Calculated properties

crystal; system; functional; remark; result
amorphous SiO₂ with 4.1 OH/nm²; "reaction O-[C5H13O2Si]* + HfCl4 → O-HfCl3* + [C5H13O2Si]Cl at a full inhibitor layer of trimethoxy(propyl)silane (bound by Si(nPr)(OMe)3 + H* → SiC5H13O2* + CH4O; 2.8 per nm²), 1.45 nm² slab cell, gas phase at 10 Pa"; transition-state theory on HSE06-D3(BJ)//r²SCAN+rVV10; "not checked against measurements; one patch of a glass that a learned potential made; the slab has a lower form; with estimated vibrations"; log k (base 10, k in s⁻¹) for the surface reaction from the adsorbed state at 250 °C -14.1
amorphous HfO2 with 6.7 OH per nm²; reaction WF6 → WF5* + F*, 1.19 nm² cell, gas at 10 Pa; transition-state theory on rev-vdW-DF2//r²SCAN+rVV10; "this method missed its lab check on sticking probabilities; a higher saddle may lie on the way; includes a rearrangement of the surface; one patch of a glass that a learned potential made; other bonds change too"; log k (base 10, k in s⁻¹) for the surface reaction from the adsorbed state at 250 °C 6.7
amorphous TiO₂ with 4.1 OH/nm²; "reaction MoCl5 → MoCl4* + Cl* at a full inhibitor layer of butylphosphonic acid (bound by BuPO3H2 + OH* → PC4H10O3* + H2O; 3.4 per nm²), 1.46 nm² slab cell, gas phase at 10 Pa"; transition-state theory on HSE06-D3(BJ)//r²SCAN+rVV10; "not checked against measurements; a higher saddle may lie on the way; an unconfirmed saddle; one patch of a glass that a learned potential made; with estimated vibrations"; log k (base 10, k in s⁻¹) for the surface reaction from the adsorbed state at 400 °C 0.9
amorphous Al₂O₃ with 7.2 OH/nm²; reaction RuCpEt(CO)2 → Ru(C5H5)Et(CO)* + CO (RuCpEt(CO)2 = dicarbonyl(cyclopentadienyl)(ethyl)ruthenium), 1.11 nm² slab cell, gas phase at 10 Pa; transition-state theory on rev-vdW-DF2//r²SCAN+rVV10; "this method missed its lab check on sticking probabilities; includes a surface proton's move; one patch of a glass that a learned potential made; the slab has a lower form; with estimated vibrations"; log k (base 10, k in s⁻¹) for the surface reaction from the adsorbed state at 250 °C -6.9
amorphous Ta2O5 with 4.7 OH per nm²; reaction SiMe2(NMe2)2 → SiMe2(NMe2)* + NMe2* (SiMe2(NMe2)2 = bis(dimethylamino)dimethylsilane), 1.27 nm² cell, gas at 10 Pa; transition-state theory on ωB97M-V//r²SCAN+rVV10; "r2SCAN+rVV10 missed its lab check on sticking probabilities; one patch of a glass that a learned potential made; the slab has a lower form; with estimated vibrations"; log k (base 10, k in s⁻¹) for the surface reaction from the adsorbed state at 250 °C 5.4
bare Cu(111); "reaction MoCl5 → MoCl5* (between the inhibitors) at a full inhibitor layer of butanethiol (bound by BuSH → C4H9S* + ½ H2; 6.1 per nm²), less one molecule per cell,, 1.48 nm² cell, gas at 10 Pa"; transition-state theory on optB88-vdW//r²SCAN+rVV10; "not checked against measurements; each molecule is taken to wait as the bound ion; from a constrained structure, not a true saddle; the adsorbed precursor is ionized, so this holds only at about one per cell; the top may be a constrained point on the way into the layer; with estimated vibrations"; log k (base 10, k in s⁻¹) for the surface reaction from the adsorbed state at 400 °C 7.9
clean Co(0001); "reaction [C4H9S]* + Ru(EtCp)2 → EtCp* + [C4H9S]Ru(EtCp) (Ru(EtCp)2 = bis(ethylcyclopentadienyl)ruthenium) at a full inhibitor layer of butanethiol (bound by BuSH → C4H9S* + ½ H2; 6.1 per nm²), less one molecule per cell,, 1.47 nm² slab cell, gas phase at 10 Pa"; transition-state theory on optB88-vdW//r²SCAN+rVV10; "not checked against measurements; a structure isn't fully relaxed; an inhibitor lifts off the surface, over an unknown barrier; from a constrained structure, not a true saddle; with estimated vibrations"; log k (base 10, k in s⁻¹) for the surface reaction from the adsorbed state at 250 °C -21.2
clean TiN(100) surface; "reaction Ru(dmbd)(CO)3 → Ru(CO)3* + dmbd* (Ru(dmbd)(CO)3 = tricarbonyl(2,3-dimethylbutadiene)ruthenium) at a full inhibitor layer of butanethiol (bound by BuSH → C4H9S* + ½ H2; 5.6 per nm²), less one molecule per cell,, 1.78 nm² slab cell, gas phase at 10 Pa"; transition-state theory on rev-vdW-DF2//r²SCAN+rVV10; "not checked against measurements; from a constrained structure, not a true saddle; its electronic state is in doubt; the inhibitors move aside, over an unknown barrier; the reference layer relaxed to a lower form; with estimated vibrations"; log k (base 10, k in s⁻¹) for the surface reaction from the adsorbed state at 250 °C -37.1
bare Ru(0001); "reaction [C4H7O]* + HfCp(NMe2)3 → NMe2* + [C4H7O]Hf(C5H5)(NMe2)2* (HfCp(NMe2)3 = (cyclopentadienyl)tris(dimethylamido)hafnium) at a full inhibitor layer of butanal (bound by butanal → C4H7O* + ½ H2; 3.8 per nm²), less one molecule per cell,, 1.57 nm² cell, gas at 10 Pa"; transition-state theory on optB88-vdW//r²SCAN+rVV10; "not checked against measurements; from a constrained structure, not a true saddle; with estimated vibrations"; log k (base 10, k in s⁻¹) for the surface reaction from the adsorbed state at 250 °C -1.0
hydroxylated m-ZrO₂(-111) with 4.5 bridging OH/nm²; "reaction [C2H5O]* + Ru(EtCp)2 → EtCp* + [C2H5O]Ru(EtCp) (Ru(EtCp)2 = bis(ethylcyclopentadienyl)ruthenium) at a full inhibitor layer of ethanol (bound by EtOH + OH* → C2H5O* + H2O; 4.5 per nm²), less one molecule per cell,, 1.33 nm² slab cell, gas phase at 10 Pa"; transition-state theory on ωB97M-V//r²SCAN+rVV10; "not checked against measurements; a higher saddle may lie on the way; from a constrained structure, not a true saddle; the constraint may raise the top; with estimated vibrations"; log k (base 10, k in s⁻¹) for the surface reaction from the adsorbed state at 250 °C -28.9
a-Si₃N₄ surface bearing 4.3 NH₂ groups and 4.3 NH groups per nm²; reaction N-H* + HfCp2Me2 → N-Hf(C5H5)Me2* + CpH (HfCp2Me2 = bis(cyclopentadienyl)dimethylhafnium), 1.16 nm² slab cell, gas phase at 10 Pa; transition-state theory on rev-vdW-DF2//r²SCAN+rVV10; "this method missed its lab check on sticking probabilities; an approximate top, which may be no true saddle; its edge-sharing tetrahedra may be unusually reactive; one patch of a glass that a learned potential made; the slab has a lower form; with estimated vibrations"; log k (base 10, k in s⁻¹) for the surface reaction from the adsorbed state at 250 °C -6.0
clean Mo(110); reaction BuPO3H2 → PC4H11O2* + O* (BuPO3H2 = butylphosphonic acid), 1.12 nm² slab cell, gas phase at 10 Pa; transition-state theory on rev-vdW-DF2//r²SCAN+rVV10; "this method missed its lab check on sticking probabilities; with estimated vibrations"; log k (base 10, k in s⁻¹) for the surface reaction from the adsorbed state at 250 °C 6.5
clean W(110); "reaction [C5H7O2]* + Hf(OtBu)4 → OtBu* + [C5H7O2]Hf(OtBu)3* (Hf(OtBu)4 = tetrakis(tert-butoxo)hafnium) at a full inhibitor layer of acetylacetone (enol) (bound by Hacac → C5H7O2* + ½ H2; 2.7 per nm²), 1.48 nm² slab cell, gas phase at 10 Pa"; transition-state theory on optB88-vdW//r²SCAN+rVV10; "not checked against measurements; from a constrained structure, not a true saddle; with estimated vibrations"; log k (base 10, k in s⁻¹) for the surface reaction from the adsorbed state at 250 °C -44.4